Compound; Symmetry; Case; Theory; Result
MgZnO2; R-3m; +1.6% biaxial strain in the (0001) plane; PBEsol; ε_zz (z normal to the (0001) plane) -0.992 %
tetragonal ordered Hf₀.₂₅Zr₀.₅Ti₀.₂₅O₂; I-4, #82; +3% uniaxial strain along [001], other dimensions held; PBEsol; "directionally averaged hole effective mass (harmonic mean) 1.607 m0; E_strained − E_unstrained 8.254 meV per atom; uniaxial stress (tension positive) 8.211 GPa"
orthorhombic Ru₃VZr₂Si₃; Amm2, #38; +2.4% biaxial strain in the (001) plane; PBE; "distance from ruthenium to the furthest atom in its first coordination sphere 3.080 Å; ε_zz (z normal to the (001) plane) -1.818 %"
trigonal ordered InP₀.₂₅As₀.₂₅Sb₀.₅; P3m1, #156; -; RPBE; volume 33.3 Å3/atom
monoclinic PdHfTe₄; P2/m, #10; -; rev-vdW-DF2; "cell length a 6.170 Å; cell length b 4.023 Å; unit cell dimension c 6.711 Å; density ρ 7.928 g/cc; ⟨d_NN⟩ 2.786 Å; interaxial angle β in the conventional cell 91.07 deg"
Pd3Cu; Pmmm; -; PBEsol; volume 13.9 Å3/atom
VCrN2; Pmm2; on the lattice of NbCrN2; PBE; net magnetization 0.11 μ_B/atom
orthorhombic ordered Sn₀.₅Ge₀.₅O₂; Pmn2₁, #31; -2.4% biaxial strain in the (001) plane, other dimensions held; HSE06@PBE; calculated lowest direct band-gap energy E_dir 3.024 eV
orthorhombic TaYLa₂O₇; Cmmm, #65; -; SevenNet-0+D3(BJ) (machine-learned potential); lowest zone-centre optic mode frequency (negative when imaginary) -108.6 1/cm
tetragonal V₃Tl₂La₂O₁₀; I4/mmm, #139; -; PBE+U; "cell length a 3.952 Å; unit cell dimension c 30.88 Å"
cubic perovskite SnCsBr₃; -; -; GW (G0W0 from PBE); calculated lowest direct band-gap energy E_dir 0.829 eV
tetragonal AlGaMgSe₄; I-4, #82; at 2 GPa; AM05; directionally averaged hole effective mass (harmonic mean) 0.819 m0